Calculated properties

| Compound | Space group | Method | Result |
|---|---|---|---|
| hexagonal Ti4AlPN2 | No. 187 | r2SCAN meta-GGA | per-atom electron population of the occupied Ti(3d) states 2.8; occupied Ti 3d band centre relative to E_F -2.79 eV; per-atom electron population of the occupied Al(3p) states 2.3; occupied Al 3p band centre relative to E_F -2.85 eV; per-atom electron population of the occupied P(3p) states 3.7; occupied P 3p band centre relative to E_F -3.93 eV |
| rhombohedral Sc6WO12 | No. 148 | r²SCAN shifted to the HSE06 gap | static refractive index n(0) 2.12; high-frequency dielectric constant ε_∞ 4.51; refractive index at 589 nm 2.18; birefringence in the long-wavelength limit 0.037; 589 nm birefringence 0.038; V-number 29 |
| monoclinic InSb2S4I | No. 12 | HSE06 hybrid DFT | calculated band-gap energy 1.43 eV |
| tetragonal K4Ru2OBr10 | No. 139 | r²SCAN+rVV10 | O NQCC (absolute value) 0.953 MHz; highest ν_NQR(O) 0.286 MHz |